Task: estimate the DFT (PBEsol) result for Zn$_4$HgS$_3$Se$_2$ (Cm) ((0001) biaxial strain, ε = -2%).
Answer: lattice constant a 6.646 Å, lattice constant b 3.837 Å, lattice constant c 16.64 Å, density 5.655 g/cm³, mean distance to the nearest neighbour 2.356 Å and shortest distance from Zn to its first shell of neighbours 2.304 Å

Q: What does PBE+D3(BJ) give for ReWS$_2$Se$_2$ (P-6m2)?
A: The lattice constant a is 3.269 Å, the lattice constant c is 12.18 Å, the density is 8.721 g/cm³ and the mean distance to the nearest neighbour is 2.462 Å.